Crystal & Space group & System & Theory & Remark & Magnetic moment per atom [Bohr magnetons per atom] \\
\hline
Co2 Fe3 Ni1 & P3m1, trigonal & (112̄0) surface, film 3.7 angstroms in thickness & r²SCAN & not the ground state & 2.28 \\